First-principles data

BEEF-vdW predicts that YMn2O6 [P-31m, no. 162] has a total magnetic moment per atom of 0.6 Bohr magnetons per atom.
PBEsol+SOC gives PbSi3Ge4 [P3m1, no. 156] (remark: doubtful: it includes the strain energy of another functional's geometry) a heat of formation of 0.2 eV/atom.